Calculated properties

Q: What does r2SCAN ΔSCF on r2SCAN+rVV10 geometries give for a Sn atom (in C6H18N3Sn; bonded to 3 N, and to 2 Cu of the surface) of reacted Sn(NMe2)4 (split into C6H18N3Sn (on Cu) and C2H6N (on Cu)) on bare Cu(100) surface (surface coverage 0.99 nm⁻²) (remark: not checked against measurements; other products may be lower)?
A: The core-level Sn 3d5/2 binding-energy shift (relative to Sn bonded to 4 N in gaseous Sn(NMe2)4, after adding the adsorbate-free surface's work function) is -1.45 eV, the initial-state part of the Sn 3d5/2 shift (relative to Sn bonded to 4 N in gaseous Sn(NMe2)4, after adding the adsorbate-free surface's work function) is 0.87 eV and the final-state (screening) part of the Sn 3d5/2 shift (relative to Sn bonded to 4 N in gaseous Sn(NMe2)4, after adding the adsorbate-free surface's work function) is -2.32 eV.